DFT results

Ir2Sn3 (space group C2/c), (110) surface, 10.3 Å film by BLYP => work function 3.9 eV
Se4SnV, sulfur on the selenium site (S_Se) (next to 2 Sn and 1 V) in a sheet, S doping level: 4.17% by DFT (PBEsol) (remark: doubtful: the cells may differ in a second way, such as a distortion that only some of them made, so their differences needn't come from the stated change) => work function 5.5 eV
(10-11) AgAu2Zn4 surface (space group #166), slab thickness = 3.7 Å by DFT (PBEsol) => work function 4.0 eV
(110) Ca5GeZn4 surface (space group #123), slab thickness = 7.6 Å by DFT (LDA) => work function 2.3 eV
(110) AgCa2Y surface (space group #99), slab thickness = 7.7 Å by r2SCAN+SOC => work function 2.9 eV
(001) Ag2CoCu2 surface (space group #139), slab thickness = 9.0 Å by DFT (PBEsol) => work function 4.6 eV
(110) Al5Rh4Ru surface (space group #123), slab thickness = 4.2 Å by optB88-vdW => work function 5.0 eV
YSc4 (space group I4/mmm), (110) surface, 9.3 Å film by rev-vdW-DF2 => work function 2.9 eV
(10-11) Rh4Ru surface (space group #166), slab thickness = 6.9 Å by r2SCAN+SOC => work function 4.8 eV
CuPY, (11-20) film, slab thickness of about 8 Å, indexed in the ordered cell, Cu atoms nearest the surface replaced with Au by HISS => work function 4.6 eV
(100) Nb7Ti surface (space group #139), slab thickness = 9.2 Å by r2SCAN+SOC => work function 4.6 eV
(010) In5TaTi6 surface (space group #65), slab thickness = 19.7 Å by DFT (PBEsol) => work function 4.4 eV
(001) In2Se surface (space group #63), slab thickness = 9.0 Å by hybrid DFT (HSE06) => work function 3.9 eV
(100) BaIn3Mg surface (space group #119), slab thickness = 4.8 Å by mTASK => work function 2.7 eV
TaNb4Ga3 (space group I4/mcm), (101) surface, 11.3 Å film by DFT (r2SCAN) => work function 4.1 eV
Sc4IrCu2Zn (space group R-3m), (10-10) surface, 4.0 Å film by rev-vdW-DF2 => work function 3.3 eV